Calculated properties

Crystal, Case, Theory, Remark, Result
gas-phase oxidative addition MoCp(CO)(NO) + CH3OH → MoH(CH3O)Cp(CO)(NO), -, ωB97X-D3(BJ) (ωB97X-V for some structures), -, reaction entropy at 298 K and 1 bar -172.9 J/(mol K); zero-point contribution to the reaction enthalpy -2.0 kJ/mol
gas-phase reaction Hf(OtBu)4 + H2O → Hf(OH)(OtBu)3 + tBuOH, -, r2SCAN-D4//PBE0-D3(BJ), not checked against measurements, reaction enthalpy at 298 K 13.3 kJ/mol
tetragonal rutile SnO2, "Fe on the Sn site (Fe_Sn), charge +1, spin 3/2, about D2h symmetry, nucleus: Sn with 6 O at 2.04 to 2.12 Å, 3.17 Å from the atom with the most spin, mean of 2 alike", hybrid DFT (HSE06), the ground state is unsure; the isotropic part lacks core polarization, principal ¹¹⁹Sn hyperfine value (smallest in size) -80.0 MHz; principal ¹¹⁹Sn hyperfine value (middle in size) -80.3 MHz; principal ¹¹⁹Sn hyperfine value (largest in size) -91.9 MHz
coherent epitaxial Au film on Rh(100), -, DFT (PBEsol), the same calculation in r2SCAN+rVV10 missed its lab check on wetting, "energy per atom to add monolayer 1 from the unstrained bulk metal (negative if it wets) -0.51 eV; energy per atom to add monolayer 2 from the unstrained bulk metal 0.05 eV; energy per atom to add monolayer 3 from the unstrained bulk metal 0.08 eV; change in surface energy from the first monolayer, against the bulk metal -1.14 J/m²; binding energy per atom of the first monolayer against free atoms (positive if bound) 4.24 eV; energy per atom to bury the first monolayer under the substrate's top layer 1.09 eV"